| Crystal | Space group | Method | Remark | Enthalpy of formation [eV/atom] |
|---|---|---|---|---|
| Mn3Sn | No. 223 | HSE | not the ground state | 0.03 |
| YTiPd6 | No. 25 | HSE | doubtful: it includes the strain energy of another functional's geometry | -0.83 |
| Ga6N4PAs | P3m1 | SevenNet-0 (machine-learned potential) | doubtful: it relaxed to a cell whose proportions differ from the given one's by over 8% | -0.21 |
| Ir2Cu2Al3 | No. 107 | r²SCAN+rVV10 | doubtful: it includes the strain energy of another functional's geometry | -0.56 |